* tetragonal Ir2 P1 Y1 (I4<sub>1</sub>/amd): r2SCAN meta-GGA field gradient Vzz (Y) -3.81 ×10²¹ V/m², field gradient's asymmetry (Y) 0.67, field gradient Vzz (P) -4.43 ×10²¹ V/m², field gradient's asymmetry (P) 0.12
* cubic Al12 Ti1 (Im-3): r2SCAN meta-GGA field gradient Vzz (Ti) 0.00 ×10²¹ V/m², field gradient Vzz (Al) -1.71 ×10²¹ V/m², field gradient's asymmetry (Al) 0.47, quadrupole coupling size (Al) 6.07 MHz, highest NQR line (Al) 1.75 MHz
* monoclinic Ag1 Hf1 S1 Se2 Tl1 (P2<sub>1</sub>/m): r2SCAN+rVV10 field gradient Vzz (Tl) -3.24 ×10²¹ V/m², field gradient's asymmetry (Tl) 0.04, field gradient Vzz (Ag) -1.79 ×10²¹ V/m², field gradient's asymmetry (Ag) 0.61, field gradient Vzz (Hf) -8.86 ×10²¹ V/m², field gradient's asymmetry (Hf) 0.77
* tetragonal Hf1 Mn1 Nb1 (I4mm): r2SCAN meta-GGA field gradient Vzz (Hf) -2.27 ×10²¹ V/m², field gradient's asymmetry (Hf) 0.00, quadrupole coupling size (Hf) 185 MHz, highest NQR line (Hf) 39.7 MHz, field gradient Vzz (Nb) 4.68 ×10²¹ V/m², field gradient's asymmetry (Nb) 0.00